Computed values

ScMnFe₂C (P4/mmm), neutral Sc on the Mn site, 40-site supercell
functional: DFT (PBEsol)
mean outward shift of the defect site's first shell of neighbours: 0.188 Å
largest shift of a host atom: 0.188 Å

Sc₄Hf₃TaN₈ (R3̄m), Mo incorporated on the Hf sublattice, substitution level 1/6
functional: DFT (PBEsol)
density of states within about 0.4 eV of the Fermi level: 0.272 states/eV per atom

Pt₃Sn(0001) surface (P6₃/mmc), slab thickness = 6.9 Å
functional: r2SCAN meta-GGA
mean distance to the nearest neighbour: 2.812 Å
distance between the film's outermost nuclei: 4.777 Å
shortest distance between two atoms: 2.799 Å

TaW₃S₂Se₆ (P6̄m2), neutral S on the Se site (site 2 of 3), 48-site supercell
functional: DFT-LDA
density of states within about 0.4 eV of the Fermi level: 0.190 states/eV per atom

LaFe (P6₃/mmc), neutral Fe vacancy (site 1 of 2), Fe-rich case, periodic cell with 32 atoms
functional: SevenNet-l3i5 (machine-learned potential)
remark: doubtful: it relaxed to a cell whose proportions differ from the given one's by over 8%
formation energy: 1.05 eV

Be2Hg2STe3 (Pmm2), Mg substituting for Be (next to 4 Te), 1 in 8
functional: HSE12
calculated widest gap near the Fermi level: 1.267 eV
calculated gap between filled and empty levels: 1.267 eV

LaHS₂(100) surface (P2₁/m), slab thickness = 15.6 Å
functional: HSEsol
calculated smallest direct gap: 3.594 eV

CrIr₃ (Pmmn), neutral Ir vacancy (site 1 of 2), Cr-rich case, periodic cell with 32 atoms
functional: PET-OMat-S (machine-learned potential)
formation energy: 1.95 eV

BaEuTi₂O₅ (I4mm)
functional: HSE06 hybrid DFT
density of states within about 0.4 eV of the Fermi level: 0.185 states/eV per atom
spin polarisation near the Fermi level: 39.61 %
largest spin moment on one atom: 6.886 μB

Sr3Zn2Sn4, (110) film, about 9 Å thick (on the ordered crystal's own axes), with Ge for the outermost Sn
functional: HSE06 hybrid DFT
calculated band gap: 0.00 eV

La₂Zn₂SiGe (C222₁)
functional: HSE06 hybrid DFT
formation energy: -0.71 eV/atom

Y₄BiTe₃(100) surface (I4/mmm), slab thickness = 6.1 Å
functional: HSE12s
remark: doubtful
density of states within about 0.2 eV of the Fermi level: 0.507 states/eV per atom

ZrTi₂SiO₈(010) surface (Cmmm), slab thickness = 9.7 Å
functional: HSE06 hybrid DFT
electron affinity: 4.99 eV

Be12Au (I4/mmm), neutral H interstitial, 52-atom cell
functional: HSE06 hybrid DFT
density of states within about 0.4 eV of the Fermi level: 0.189 states/eV per atom

Si₅C₇ (Pmm2), As incorporated on the Si sublattice (site 4 of 5), substitution level 1/20
functional: DFT (PBEsol)
density of states within about 0.4 eV of the Fermi level: 0.120 states/eV per atom

RbMgCrF₆(112̄0) surface (P312), slab thickness = 5.2 Å
functional: r²SCAN+rVV10
electron affinity: 4.23 eV